DFT results

According to rev-vdW-DF2, cyclo[CCHCHCHCH] adsorbed on Si-terminated NiSi2(111) precovered with 15.6 Si per nm² (1.15 nm² cell) (remark: the surface itself rearranges; the layer rearranges into a lower form than its reference) has a d$_{min}$(C–Si), adsorbate C to surface Si of 1.89 Å, a longest C–C bond in the adsorbed species of 1.52 Å and a r$_{max}$(C–H), adsorbate-internal bonds of 1.10 Å.
According to rev-vdW-DF2, CHCHCH adspecies on the Si termination of Mo$_{5}$Si$_{3}$(110) has a d$_{min}$(C–Si), adsorbate C to surface Si of 1.87 Å, a d$_{min}$(C–Mo), adsorbate C to surface Mo of 2.36 Å, an intra-adsorbate C–H bond length of 1.09 Å and a d_C–C of the adsorbed species of 1.41 Å.